K3Ce3HgSe8 (C2/m) was studied in r²SCAN+rVV10, where its ΔEf equals -1.58 eV atom⁻¹.